Calculated properties

With hybrid DFT (HSE06), we obtain for Na2NiPd2Se4 (space group Fmmm) a computed band gap of 0.90 eV.

With DFT (r2SCAN), we obtain for GaO (space group Immm) (at 4 GPa) a lattice constant a of 3.232 Å, a lattice constant b of 3.951 Å, a lattice constant c of 8.138 Å, a density of 5.479 g/cm³, a mean distance to the nearest neighbour of 1.940 Å and a shortest distance from O to its first shell of neighbours of 1.940 Å.

With DFT-PBEsol, we obtain for FeCr2SnO6 (space group R3) a net magnetic moment of 0.20 μB/atom.

Calculations on In3Al3N2As4 (space group P3m1) with hybrid DFT (HSE06) yield a density of states within about 0.4 eV of the Fermi level of 0.066 states/eV per atom.